{"compound": "YSc4AlN6", "space_group": "C2", "method": "r2SCAN meta-GGA", "formation energy from the elements [eV per atom]": -1.90}
{"compound": "ilmenite CdSnO3", "space_group": "R-3", "method": "HSE06 hybrid DFT", "calculated band gap [eV]": 2.74, "lab value": "band gap = 3.07 eV (ilmenite)"}
{"compound": "Na2PF", "space_group": "P3", "method": "AM05", "remark": "doubtful: it includes the strain energy of another functional's geometry", "formation energy from the elements [eV per atom]": -1.23}
{"compound": "ScAlN2", "space_group": "P-3m1", "system": "biaxial ε_∥ = -0.75%, (0001) plane", "method": "DFT (PBEsol)", "cell length a [Å]": 2.999, "lattice parameter c [Å]": 14.85, "mass per unit volume [g/cm^3]": 4.306, "average distance from each atom to its closest neighbor [Å]": 2.117, "shortest bond length from N to its first coordination sphere [Å]": 2.064, "longest N–X distance (X = first-shell neighbor) [Å]": 2.182}